Simulation summary

HSE06 gives CdCu4HgSn2Te8 (Amm2) (remark: doubtful: it includes the strain energy of another functional's geometry) an energy of mixing from Cu2CdSnTe4 and Cu2HgSnTe4 in the I-42m structure of -0.069 meV/atom.